DFT results

[RPA@r2SCAN] cubic MoTa2Ti (#216): formation energy = 0.02 eV/atom